First-principles data

Calculations on OsCp2 adsorbed on bare Cu(111) (coverage 1.14 per nm², intact) with r²SCAN+rVV10 yield a closest nonbonded contact between adsorbate C and surface Cu of 2.84 angstrom.